First-principles data

DFT-LDA gives a neutral O vacancy (next to 3 Zn) in KNaZn3O4 [Cm] (27-atom cell, from the pure elements) (remark: doubtful: it includes the strain energy of another functional's geometry) a formation energy E_f of 4.30 eV.
GGA-PBEsol predicts that a (100) slab of AuSn5P4 [I4/mmm] (film thickness 7.8 Å) (remark: doubtful: the k-mesh, or the interpolation on it, may be too coarse) has a workfunction of 4.63 eV.